First-principles data

| crystal | space group | case | theory | ε<sub>⊥</sub> (normal to the (0001) plane) [%] |
|---|---|---|---|---|
| Ge<sub>3</sub>Si<sub>5</sub>C<sub>5</sub>Sn<sub>3</sub> | R3m | +1.5% biaxial strain in the (0001) plane | DFT-PBE | -0.533 |